Calculated properties

monoclinic HfO2 in P21/c, interstitial Mo, net spin 2 μB at charge +4 and 1 μB at charge +3 by HISS (remark: the spin is unsure; an unsure charge correction; the host also self-traps holes; such values missed their lab check) -> vertical luminescence energy for valence-band hole capture, initial defect charge +3 1.53 eV, vertical photoionisation energy for hole release from charge state +4 3.36 eV